Q: What does PBE+D2 give for LiMnC2O6 (space group R32)?
A: The DOS near EF (about ±0.2 eV) is 0.476 states/eV per atom, the DOS spin polarization near EF is 100 % and the largest on-site spin moment is 3.542 μB.

Q: What does rVV10 give for monoclinic Sn2Ge2SSe3 (space group Pm) (under biaxial strain of +1.5% in the (001) plane)?
A: The theoretical min. direct gap is 0.964 eV.

Task: estimate the r2SCAN result for tetragonal BaSrNb2O6 (space group P4/mmm) (applied [110]–[001] shear of +6.75%).
Answer: DOS near EF (about ±0.2 eV) 0.257 states/eV per atom, E(ε) − E(0) 14.96 meV atom⁻¹ and shearing stress 5.256 GPa

Q: What does PBE+D3(BJ) give for trigonal sulphur (space group P3121) (remark: doubtful)?
A: The a-axis lattice constant is 4.284 Å.

Q: What does PBE give for Hf3ZrTa2N6 (space group C2) (+2.4% uniaxial strain along [001])?
A: The average volume per atom is 11.5 Å^3/atom.

Q: What does HSE06@PBE give for WO3 (space group Pm-3m) (+1.6% biaxial strain in the (111) plane)?
A: The theoretical Eg is 2.13 eV.
As measured, unstrained WO3 (P21/c) has a band gap of 2.76 eV.

Task: estimate the GLLB-SC result for rhombohedral GaAlO3 (space group R3c).
Answer: harmonic mean of the directional hole effective masses 1.789 m_0

Task: estimate the PBEsol result for cubic potassium bromide (space group Fm-3m) (with the lattice vectors of KI).
Answer: bulk modulus B0 5 GPa
When unstrained KBr (Fm-3m) is measured, the bulk modulus is 14.8 GPa.